DFT results

Crystal; Space group; System; Theory; Density of electronic states g(E) within roughly 0.2 eV on either side of the Fermi level [states/eV per atom]; Degree of spin polarisation around EF [%]; Largest local magnetic moment (spin contribution) [μ_B]
CoCu3Al4(1 1 0) slab; P4/mmm, tetragonal; d_slab = 10.3 Å; r2SCAN+rVV10; 0.246; 5.17; 1.211